Computed values

* Cu2GeTe3 in Cc, neutral H interstitial (H_i), supercell of 36 atoms: r2SCAN displacement d_max of the most displaced host atom 0.626 Å
* Ta6WC7 in P-1, neutral H interstitial, 42-atom cell: r2SCAN displacement d_max of the most displaced host atom 0.296 Å